Simulation summary

Compound; System; Functional; Remark; Result
In-Nb co-doped Pbcn HfO₂ (12.5 cat.% In, 12.5 cat.% Nb); cell and ions relaxed to zero stress, single Hf₂₄In₄Nb₄O₆₄ SQS cell; r2SCAN+rVV10; -; "mean q_B(In) 2.03 e; mean q_B(Hf) 2.74 e; mean q_B(Nb) 2.90 e; mean q_B(O) -1.33 e"
amorphous In-Ga oxide (In:Ga = 1:2); -; DFT-r2SCAN; a learned potential made the glass; "mean Bader charge per In atom 1.97 e; mean Bader charge per Ga atom 1.96 e; mean Bader charge per O atom -1.31 e"
a-In-Ga-O with an In:Ga atomic ratio of 2:1; -; DFT-r2SCAN; a learned potential made the glass; "mean Bader charge per In atom 1.95 e; mean Bader charge per Ga atom 1.95 e; mean Bader charge per O atom -1.30 e"
monoclinic (P21/c) ZrO2 with In on 6.25% of the cation sites and Nb on 6.25% of the cation sites; stress-free, one quasi-random Zr28In2Nb2O64 cell; r2SCAN+rVV10; -; "mean q_B(In) 2.03 e; mean q_B(Zr) 2.68 e; mean q_B(Nb) 2.88 e; mean q_B(O) -1.33 e"
In-Ta co-doped Pbcn Hf₀.₅Zr₀.₅O₂ (3.12 cat.% In, 3.12 cat.% Ta); cell and ions relaxed to zero stress, single Hf₁₅Zr₁₅InTaO₆₄ SQS cell; r2SCAN+rVV10; -; "mean q_B(In) 2.03 e; mean q_B(Hf) 2.74 e; mean q_B(Zr) 2.71 e; mean q_B(Ta) 3.06 e; mean q_B(O) -1.35 e"
random zinc-blende In0.75Ga0.25P alloy; -; DFT-r2SCAN; -; "mean Bader charge on indium atoms 0.97 e; mean Bader charge on gallium atoms 0.93 e; mean Bader charge on phosphorus atoms -0.96 e"
polar o-Hf₀.₅Zr₀.₅O₂ with 18.8% of the cations replaced by In and 4.69% of the O sites left vacant as compensation; cell and ions relaxed to zero stress, single Hf₁₃Zr₁₃In₆O₆₁ SQS cell; r2SCAN+rVV10; "the polar phase is strongly distorted; a more distorted form of the stress-free polar phase is lower"; "mean q_B(In) 2.00 e; mean q_B(Hf) 2.72 e; mean q_B(Zr) 2.68 e; mean q_B(O) -1.35 e"